{"formula": "diamond(100)(2×1) with each dimer atom capped by one H", "case": "etch step H2O2(g) → H2O (near the surface, with no covalent bond to it) + O (on a further C and a further H), with the surface's C-H parted (the first reaction of H2O2 near the C-C dimer bond of (*C)2(*CH)CH), surface unit cell of 1.01 nm²", "xc": "ωB97M-V//r²SCAN+rVV10 with a CCSD(T) cluster correction", "remark": "not checked against measurements", "E_ads of the reactant prior to reaction (more negative = stronger binding) [eV]": -0.20, "reaction energy relative to the separated reactants [eV]": -3.23}
{"formula": "α-cristobalite SiO2(101) with 4.9 single Si-OH groups per nm²", "case": "reaction O-H* + VO(OiPr)3 → O-V(OH)(OiPr)3* (addition across a double bond), surface cell area 1.63 nm²", "xc": "RPBE//r²SCAN+rVV10", "remark": "not checked against measurements", "adsorption energy before reaction, E(adsorbed) − E(separated) [eV]": 0.11, "reaction energy from separated reactants to product [eV]": 1.04, "E(product, best site found) − E(separated reactants) [eV]": 0.74}
{"formula": "β-Si3N4(0001) with 6.0 OH and 6.0 NH per nm²", "case": "etch step (*N)SiF3 + HCl(g) → *NH + SiClF3(g) (HCl breaking the last Si-N back bond; once the site has reacted with 2 HF), 1.50 nm² cell", "xc": "HSE06-D3(BJ)//r²SCAN+rVV10 with a ωB97M-V cluster correction", "remark": "not checked against measurements; a proton is already shared or passed in the adsorbed state; other bonds change too; the reference surface relaxed to a lower form; the surface is metastable, as it has a lower form", "E_ads = E(surface + reactant) − E(surface) − E(reactant) [eV]": -0.82}
{"formula": "F-terminated Ge(110) with one F per top-layer Ge atom", "case": "etch step (*Ge)(*GeF)2GeF + MeOH(g) → (*Ge)(*GeF)2Ge(OCH3) + HF(g) (MeOH replacing F), surface unit cell of 1.36 nm²", "xc": "ωB97M-V//r²SCAN+rVV10", "remark": "not checked against measurements", "E_ads of the reactant prior to reaction (more negative = stronger binding) [eV]": -0.75, "E_rxn, isolated reactants to isolated products [eV]": -0.10, "ΔE from separated reactants to adsorbed products, prior to desorption [eV]": -0.46, "desorption energy of the volatile product [eV]": 0.36}
{"formula": "clean (2×2)-reconstructed InN(0001) with indium adatoms", "case": "reaction SiH2Cl2(g) → SiH2Cl* + Cl* (dissociative adsorption; SiH2Cl goes to the In adatom and Cl to the In rest atom) at an adatom and the nearest rest atom (bare In and bare In), surface cell area 1.30 nm²", "xc": "r²SCAN+rVV10", "remark": "not checked against measurements", "adsorption energy before reaction, E(adsorbed) − E(separated) [eV]": -0.59}